Simulation summary

## Cl substituting for Al at the (112)[1-10] symmetric tilt grain boundary in θ-CuAl2, solute coverage 1.21 atoms/nm²
PBEsol results
remark: not checked against measurements; may include another fault beside the boundary; a lower structure may exist
segregation energy relative to the equivalent site in bulk CuAl2 (negative if bound), most stable site: -0.90 eV

## H3PO4-mediated Si–N bond cleavage in the Si(NH2)2(OH)-N(SiH3)2 cluster model of SiN_x in water, extra explicit waters: 3, etchant: 1 M, mechanism: associative
LC-ωPBE-D3(BJ)/SMD//B3LYP-D4 results
remark: this method missed its lab check; the change with temperature is unreliable; probably overstates the barrier, as another protonated group would leave first; ωB97M-V's Si-N barriers are far below those from measured etch rates
log10 of the per-bond transition state theory rate in s⁻¹ at 80 °C in 1 M etchant: 5.4
log10 of the per-bond transition state theory rate in s⁻¹ at 160 °C in 1 M etchant: 6.8

## Si(111) with H termination away from the reaction site, reaction GeH4(g) → GeH3* + H* (dissociative adsorption) at two neighbouring top atoms (bare Si and bare Si), 1.15 nm² slab cell
transition-state theory on rev-vdW-DF2//r2SCAN+rVV10 results
remark: r2SCAN+rVV10 missed its lab check on barriers
common logarithm of the barrier-crossing frequency per free site, in s⁻¹, from the gas at 1 Torr and 600 °C: 4.5
common logarithm of the barrier-crossing frequency per free site, in s⁻¹, from the gas at 1 Torr and 800 °C: 4.3
common logarithm of the barrier-crossing frequency per free site, in s⁻¹, from the gas at 1 Torr and 1000 °C: 4.2
base-10 logarithm of the rate constant (s⁻¹) at 400 °C, with the adsorbed state as the initial state: 10.8
base-10 logarithm of the rate constant (s⁻¹) at 600 °C, with the adsorbed state as the initial state: 11.0
base-10 logarithm of the rate constant (s⁻¹) at 800 °C, with the adsorbed state as the initial state: 11.1

## copper [Fm-3m, #225], step edge parallel to [001] between (110) terraces, vicinal model: unreconstructed (650), single-height steps, terrace width = 13.9 Å
r2SCAN+rVV10 on rescaled PBEsol geometries results
remark: rough, as it depends on the slab's thickness; such dipoles came out smaller than the few measured ones
step dipole per period along the edge (positive values lower the work function): 0.000 D